Calculated properties

Q: What does HSEsol give for a substitutional cadmium impurity at the scandium site (site 1 of 2) in GaSc₃O₆ (space group R3̄) (1-in-12 replacement)?
A: The theoretical width of the largest electronic gap close to EF is 5.245 eV, the theoretical energy gap between occupied and unoccupied states is 0.000 eV, the cell spin magnetic moment is 1 μ_B and the largest on-site spin moment is 0.115 μ_B.